At the r²SCAN, with faces that a learned potential relaxed and DFT didn't level, O19 Sb6 Sr4 [I23, #197] shows an E_form of a 5 nm particle from MLFF-relaxed slabs not re-relaxed in DFT of -1.981 eV atom⁻¹.